First-principles data

Within PBE+D3(BJ), ordered SnReS3.5Se0.5 (No. 6) is found to have a crystal density of 6.396 g/cc, a mean nearest-neighbor separation of 2.392 Å, a unit-cell parameter a of 6.709 Å, a cell length b of 3.264 Å, a lattice parameter c of 10.83 Å and an angle β between the conventional lattice vectors a and c of 90.48 degrees.

Within GGA-PBEsol, ordered InP0.4As0.4Sb0.2 (No. 160) is found to have a crystal density of 5.328 g/cc, a mean nearest-neighbor separation of 2.607 Å, a unit-cell parameter a of 4.304 Å, a lattice parameter c of 52.90 Å and a mean bond length between the In site and its 4 nearest neighbours of 2.641 Å.